DFT results

We ran HSE06 hybrid DFT on MgAg2Cu (I-4m2, #119) and found that its calculated bandgap energy is 0.00 eV.
We ran DFT-LDA on a two-dimensional structure of SnHfSe3 (P2_1/m, #11) (1L) and found that its valence band maximum below the vacuum level is 5.30 eV.
When Mo12PtAg2Al (P2/m, #10) is calculated with BEEF-vdW, the electronic density of states near the Fermi level (within about 0.4 eV) is 0.793 states/eV per atom.
When ordered AgTlS1.5Te0.25Se0.25 (P1, #1) is calculated with PET-MAD-S 1.6 (machine-learned potential), the heat of formation is -0.24 eV/atom.
When a neutral H interstitial in Hf3S4Te2 (P-3m1) (36-atom cell) is calculated with r2SCAN meta-GGA, the electronic density of states near the Fermi level (within about 0.4 eV) is 0.235 states/eV per atom.
When Nb5TiC6 (C2/m, #12) is calculated with BEEF-vdW, the electronic density of states near the Fermi level (within about 0.4 eV) is 0.361 states/eV per atom.
When the (010) surface plane of Tl5BiSe4 (C2/m, #12) (t_film = 8.6 Å) is calculated with HSE06 hybrid DFT, the calculated bandgap energy is 1.56 eV.
We ran r2SCAN meta-GGA on a neutral niobium vacancy in Ba2GaNbO6 (P4/mmm, #123) (supercell size: 40 atoms) and found that its average nearest-neighbor outward relaxation at the defect site is 0.225 Å and its largest displacement of a host atom is 0.441 Å.
We ran r2SCAN+SOC on neutral magnesium on the copper site in Mg4AuCu (I422, #97) (supercell size: 48 atoms) and found that its electronic density of states near the Fermi level (within about 0.4 eV) is 0.328 states/eV per atom.
When Zr substituting for Ni in Ni2SiO4 (Fd-3m) (1 in 16) is calculated with BEEF-vdW, the net spin magnetization integrated over the cell is 28 μ_B and the largest atomic spin magnetic moment is 1.561 μ_B.
We ran r2SCAN meta-GGA on the (010) surface plane of ordered Zr0.5Ti0.5N (C2/m, #12) (t_film = 4.7 Å) and found that its work function Φ is 3.02 eV.
We ran HSE12s on the (110) surface plane of ordered Cd0.5Zn0.5Te (Pmc2_1, #26) (t_film = 7.7 Å) and found that its CBM depth below vacuum is 3.44 eV.
We ran B1WC on Cd4OSe2S (Pc, #7) and found that its calculated bandgap energy is 1.32 eV.
When a phosphorus-for-selenium substitution in ordered MoSe0.5Te1.5 (P2/m, #10) (1 out of 4) is calculated with TPSSh (remark: doubtful: a missing or small moment may come from starting with too little spin, or none), the calculated E_LUMO − E_HOMO is 0.000 eV, the net spin magnetization integrated over the cell is 0.000 μ_B and the largest atomic spin magnetic moment is 0.000 μ_B.
We ran DFT (PBEsol) on the (100) surface plane of Mo2RuNi (I4/mmm, #139) (t_film = 3.8 Å) (remark: doubtful) and found that its electronic density of states near the Fermi level (within about 0.2 eV) is 1.021 states/eV per atom.
When the (100) surface of HoSF (P4/nmm) (7.5 Å film) is calculated with r2SCAN meta-GGA (remark: doubtful: the cell isn't fully relaxed), the surface energy σ is -0.22 J/m2.